Computed values

With r2SCAN meta-GGA, we obtain for an O atom (bonded to 4 Zn; 3.49 Å from the defect) at an O vacancy (charge 0; the missing O was bonded to 1 In and 3 Zn; nearest metals Zn at 1.7 Å, In at 1.8 Å, Zn at 2.1 Å, Zn at 2.2 Å and Zn at 3.2 Å) in amorphous In-Zn oxide (In:Zn = 1:5) (remark: not checked against measurements; a learned potential made the glass; includes a lasting rearrangement of the glass; with the core hole its sign may differ) an O 1s XPS binding energy shift (initial-state approximation) referenced to the mean of all O sites in the defect-free film of -0.23 eV and a ΔEB(O 1s, initial state) with respect to the same site in the defect-free cell of 0.10 eV.
With r2SCAN meta-GGA, we obtain for an O atom (bonded to 2 Ga and 1 Zn; 2.54 Å from the defect) at interstitial H (charge -1; as a hydroxyl; nearest metals Zn at 2.4 Å, Ga at 2.4 Å, Ga at 2.4 Å, Zn at 2.5 Å and Ga at 2.6 Å) in amorphous Ga-Zn oxide (Ga:Zn = 2:1) (remark: not checked against measurements; a learned potential made the glass; metals trap two of the electrons; includes a lasting rearrangement of the glass; without the cell's charged background, about 0.2 eV higher per unit of positive charge; with the core hole its sign may differ) an O 1s XPS binding energy shift (initial-state approximation) referenced to the mean of all O sites in the defect-free film of -0.96 eV and a ΔEB(O 1s, initial state) with respect to the same site in the defect-free cell of -0.56 eV.
With r2SCAN meta-GGA, we obtain for an O atom (bonded to 2 In and 2 Zn; 2.70 Å from the defect) at interstitial H (charge -1; as H on metal; nearest metals Zn at 1.6 Å, Zn at 1.7 Å, In at 3.1 Å, In at 3.4 Å and Zn at 3.4 Å) in amorphous In-Ga-Zn oxide (In:Ga:Zn = 5:1:6) (remark: not checked against measurements; a learned potential made the glass; usually not the lowest form at this charge; includes a lasting rearrangement of the glass; without the cell's charged background, about 0.2 eV higher per unit of positive charge; with the core hole its sign may differ) an O 1s XPS binding energy shift (initial-state approximation) referenced to the mean of all O sites in the defect-free film of -0.02 eV and a ΔEB(O 1s, initial state) with respect to the same site in the defect-free cell of -0.29 eV.
With r2SCAN meta-GGA, we obtain for an O atom (bonded to 2 In and 1 Ga; 2.91 Å from the defect) at an O vacancy holding one H (charge -1; as H on metal; the missing O was bonded to 3 In; nearest metals In at 1.8 Å, In at 2.2 Å, In at 2.2 Å, In at 2.9 Å and In at 3.6 Å) in a-InGaZnO (In:Ga:Zn = 10:1:1) (remark: not checked against measurements; a learned potential made the glass; it may ionize in a larger cell; metals trap two of the electrons, and in HSE06 such forms are almost never as stable as charge +1; without the cell's charged background, about 0.2 eV higher per unit of positive charge; with the core hole its sign may differ) an O 1s XPS binding energy shift (initial-state approximation) referenced to the mean of all O sites in the defect-free film of 0.32 eV and a ΔEB(O 1s, initial state) with respect to the same site in the defect-free cell of -0.04 eV.
With r2SCAN meta-GGA, we obtain for an O atom (bonded to 4 Zn; 3.91 Å from the defect) at interstitial H (charge -1; as H on metal; nearest metals Zn at 1.7 Å, Ga at 1.7 Å, Zn at 2.5 Å, Zn at 2.9 Å and Zn at 3.1 Å) in a-InGaZnO (In:Ga:Zn = 1:3:6) (remark: not checked against measurements; a learned potential made the glass; usually not the lowest form at this charge; without the cell's charged background, about 0.2 eV higher per unit of positive charge; with the core hole its sign may differ) an O 1s XPS binding energy shift (initial-state approximation) referenced to the mean of all O sites in the defect-free film of -0.26 eV and a ΔEB(O 1s, initial state) with respect to the same site in the defect-free cell of 0.03 eV.
With r2SCAN meta-GGA, we obtain for an O atom (bonded to 2 In and 1 Ga; 3.79 Å from the defect) at interstitial H (charge -1; as a hydroxyl; nearest metals In at 2.5 Å, In at 2.5 Å, Ga at 2.5 Å, Ga at 2.6 Å and In at 2.6 Å) in amorphous In-Ga oxide (In:Ga = 1:2) (remark: not checked against measurements; a learned potential made the glass; metals trap two of the electrons, and in HSE06 such forms are almost never as stable as charge +1; without the cell's charged background, about 0.2 eV higher per unit of positive charge; with the core hole its sign may differ) an O 1s XPS binding energy shift (initial-state approximation) referenced to the mean of all O sites in the defect-free film of -0.53 eV and a ΔEB(O 1s, initial state) with respect to the same site in the defect-free cell of -0.19 eV.
Calculations on an O atom (bonded to 1 In, 1 Ga and 1 Zn; to 1 In, 1 Ga and 2 Zn without the defect; 4.00 Å from the defect) at interstitial H (charge -1; as a hydroxyl; nearest metals Ga at 2.3 Å, Zn at 2.5 Å, In at 2.6 Å, In at 2.8 Å and Zn at 2.8 Å) in a-InGaZnO (In:Ga:Zn = 3:1:2) with r2SCAN meta-GGA (remark: not checked against measurements; a learned potential made the glass; it may ionize in a larger cell; metals trap two of the electrons, and in HSE06 such forms are almost never as stable as charge +1; without the cell's charged background, about 0.2 eV higher per unit of positive charge; with the core hole its sign may differ) yield an O 1s XPS binding energy shift (initial-state approximation) referenced to the mean of all O sites in the defect-free film of 0.03 eV and a ΔEB(O 1s, initial state) with respect to the same site in the defect-free cell of -0.23 eV.
With r2SCAN meta-GGA, we obtain for an O atom (bonded to 1 In and 3 Zn; 3.73 Å from the defect) at interstitial H (charge -1; as a hydroxyl; nearest metals Zn at 2.3 Å, Zn at 2.7 Å, Zn at 2.7 Å, Ga at 2.8 Å and In at 2.8 Å) in a-InGaZnO (In:Ga:Zn = 1:1:4) (remark: not checked against measurements; a learned potential made the glass; metals trap two of the electrons, and in HSE06 such forms are almost never as stable as charge +1; includes a lasting rearrangement of the glass; without the cell's charged background, about 0.2 eV higher per unit of positive charge; with the core hole its sign may differ) an O 1s XPS binding energy shift (initial-state approximation) referenced to the mean of all O sites in the defect-free film of -0.13 eV and a ΔEB(O 1s, initial state) with respect to the same site in the defect-free cell of -0.10 eV.
With r2SCAN meta-GGA, we obtain for an O atom (bonded to 3 Ga and 1 Zn; 3.98 Å from the defect) at an O vacancy holding two H (charge 0; as two H on metals; the missing O was bonded to 3 Ga; nearest metals Ga at 1.7 Å, Ga at 1.9 Å, Ga at 2.3 Å, Ga at 3.3 Å and Ga at 3.4 Å) in amorphous Ga-Zn oxide (Ga:Zn = 5:1) (remark: not checked against measurements; a learned potential made the glass; with the core hole its sign may differ) an O 1s XPS binding energy shift (initial-state approximation) referenced to the mean of all O sites in the defect-free film of 0.02 eV and a ΔEB(O 1s, initial state) with respect to the same site in the defect-free cell of -0.02 eV.
With r2SCAN meta-GGA, we obtain for an O atom (bonded to 2 In, 1 Ga and 1 Zn; to 1 In, 1 Ga and 1 Zn without the defect; 2.68 Å from the defect) at an O vacancy holding two H (charge +2; as one H on metal and a hydroxyl; the missing O was bonded to 1 In, 1 Ga and 2 Zn; nearest metals Zn at 1.9 Å, Zn at 2.0 Å, Ga at 2.2 Å, In at 2.4 Å and Ga at 3.5 Å) in a-InGaZnO (In:Ga:Zn = 1:4:1) (remark: not checked against measurements; a learned potential made the glass; the structure isn't a minimum in HSE06; without the cell's charged background, about 0.2 eV higher per unit of positive charge; with the core hole its sign may differ) an O 1s XPS binding energy shift (initial-state approximation) referenced to the mean of all O sites in the defect-free film of 0.07 eV and a ΔEB(O 1s, initial state) with respect to the same site in the defect-free cell of 0.04 eV.
With r2SCAN meta-GGA, we obtain for an O atom (bonded to 3 In; 2.63 Å from the defect) at an O vacancy (charge 0; the missing O was bonded to 4 In; nearest metals In at 1.7 Å, In at 2.4 Å, In at 2.5 Å, In at 2.8 Å and Zn at 3.7 Å) in amorphous In-Zn oxide (In:Zn = 2:1) (remark: not checked against measurements; a learned potential made the glass; includes a lasting rearrangement of the glass; with the core hole its sign may differ) an O 1s XPS binding energy shift (initial-state approximation) referenced to the mean of all O sites in the defect-free film of 0.20 eV and a ΔEB(O 1s, initial state) with respect to the same site in the defect-free cell of 0.48 eV.
Calculations on an O atom (bonded to 1 Ga and 3 Zn; 3.08 Å from the defect) at an O vacancy holding one H (charge +1; as H on metal; the missing O was bonded to 4 Zn; nearest metals Zn at 1.7 Å, Zn at 2.0 Å, Zn at 2.2 Å, Zn at 2.7 Å and Zn at 3.2 Å) in amorphous Ga-Zn mixed oxide with a molar Ga-to-Zn ratio of 1:2 with r2SCAN meta-GGA (remark: not checked against measurements; a learned potential made the glass; without the cell's charged background, about 0.2 eV higher per unit of positive charge; with the core hole its sign may differ) yield an O 1s XPS binding energy shift (initial-state approximation) referenced to the mean of all O sites in the defect-free film of 0.22 eV and a ΔEB(O 1s, initial state) with respect to the same site in the defect-free cell of 0.06 eV.
With r2SCAN meta-GGA, we obtain for an O atom (bonded to 1 In, 1 Ga and 1 Zn; to 2 In, 1 Ga and 1 Zn without the defect; 3.05 Å from the defect) at an O vacancy (charge 0; the missing O was bonded to 2 In and 1 Ga; nearest metals In at 1.4 Å, Ga at 1.8 Å, In at 2.9 Å, In at 3.3 Å and Zn at 3.5 Å) in a-InGaZnO (In:Ga:Zn = 3:1:1) (remark: not checked against measurements; a learned potential made the glass; includes a lasting rearrangement of the glass; with the core hole its sign may differ) an O 1s XPS binding energy shift (initial-state approximation) referenced to the mean of all O sites in the defect-free film of -0.04 eV and a ΔEB(O 1s, initial state) with respect to the same site in the defect-free cell of -0.55 eV.
With r2SCAN meta-GGA, we obtain for an O atom (bonded to 2 In and 1 Ga; 2.59 Å from the defect) at an O vacancy (charge +2; the missing O was bonded to 1 In and 2 Ga; nearest metals Ga at 2.1 Å, Ga at 2.3 Å, In at 2.4 Å, Ga at 3.1 Å and Ga at 3.2 Å) in amorphous In-Ga mixed oxide with a molar In-to-Ga ratio of 1:5 (remark: not checked against measurements; a learned potential made the glass; includes a lasting rearrangement of the glass; without the cell's charged background, about 0.2 eV higher per unit of positive charge; with the core hole its sign may differ) an O 1s XPS binding energy shift (initial-state approximation) referenced to the mean of all O sites in the defect-free film of 0.08 eV and a ΔEB(O 1s, initial state) with respect to the same site in the defect-free cell of 0.37 eV.
With r2SCAN meta-GGA, we obtain for an O atom (bonded to 3 In and 1 Ga; 2.80 Å from the defect) at an O vacancy (charge 0; the missing O was bonded to 3 In and 1 Ga; nearest metals In at 1.5 Å, In at 2.4 Å, Ga at 2.5 Å, In at 2.6 Å and In at 2.8 Å) in amorphous In-Ga mixed oxide with a molar In-to-Ga ratio of 3:1 (remark: not checked against measurements; a learned potential made the glass; it may ionize in a larger cell; includes a lasting rearrangement of the glass; with the core hole its sign may differ) an O 1s XPS binding energy shift (initial-state approximation) referenced to the mean of all O sites in the defect-free film of 0.65 eV and a ΔEB(O 1s, initial state) with respect to the same site in the defect-free cell of 0.19 eV.
With r2SCAN meta-GGA, we obtain for an O atom (bonded to 2 In and 2 Zn; 3.08 Å from the defect) at an O vacancy (charge 0; the missing O was bonded to 1 In and 3 Zn; nearest metals In at 1.9 Å, Zn at 2.0 Å, Zn at 2.3 Å, Zn at 2.4 Å and In at 2.9 Å) in amorphous In-Zn mixed oxide with a molar In-to-Zn ratio of 1:1 (remark: not checked against measurements; a learned potential made the glass; it may ionize in a larger cell; with the core hole its sign may differ) an O 1s XPS binding energy shift (initial-state approximation) referenced to the mean of all O sites in the defect-free film of 0.32 eV and a ΔEB(O 1s, initial state) with respect to the same site in the defect-free cell of 0.31 eV.